compound & system & functional & remark & G$_{rel}$ of the product complex (25 °C, reference: infinitely separated reactants) [kJ/mol] \\
\hline
Si-Si scission by HF$_{2}$⁻(aq) (Si model cluster: Si(OH)$_{3}$-SiH$_{2}$F) & explicit solvation by 3 further H2O, 1 mol dm⁻³ etchant, by an associative mechanism & DLPNO-CCSD(T)/CBS//B3LYP-D4 plus ωB97M-V/SMD solvation & this method missed its lab check & -116.3 \\